formula  system  functional  remark  log10(R_W(110)/R_Si3N4) for uptake at 150 °C  log10(R_W(110)/R_Si3N4) for uptake at 250 °C
bare W(110) surface versus an amorphous Si3N4 surface with 4.3 NH2 per nm² and 4.3 NH per nm²  initial uptake of bis(cyclopentadienyl)dihydridomolybdenum after the inhibitor aniline (100 Pa; a full layer wherever it stays), precursor partial pressure 10 Pa  transition-state theory on r2SCAN+rVV10 (no better than guessing on published processes)  this method missed its lab check on sticking probabilities; first steps on ideal surfaces, not a film's selectivity; one patch of a glass that a learned potential made; the slab has a lower form; this approach missed its lab check on selectivity; uptake on W(110) may be too high  21.8  18.7